Simulation summary

compound & system & theory & remark & result \\
\hline
AlMe3 adsorbed on Si0.5Ge0.5(100)-(2×1), with one H on each dimer atom & coverage 0.82 per nm², intact & r2SCAN+rVV10 & one random arrangement of the alloy; at best metastable, as a reacted form is lower in r2SCAN+rVV10 & shortest bond from adsorbate Al to surface H 1.98 Å; largest change in Al-C bond length on adsorption 0.015 Å \\
AlCl3 adsorbed on Ge(100)-(2×1), with one H on each dimer atom & coverage 0.78 per nm², intact & r2SCAN+rVV10 & - & shortest bond from adsorbate Al to surface H 1.78 Å; largest change in Al-Cl bond length on adsorption 0.044 Å \\
AlMe2(OiPr) adsorbed on Si(100)-(2×1), with one H on each dimer atom & coverage 0.85 per nm², intact & r2SCAN+rVV10 & at best metastable, as a reacted form is lower in r2SCAN+rVV10 & shortest bond from adsorbate Al to surface H 2.07 Å; largest change in Al-C bond length on adsorption 0.017 Å \\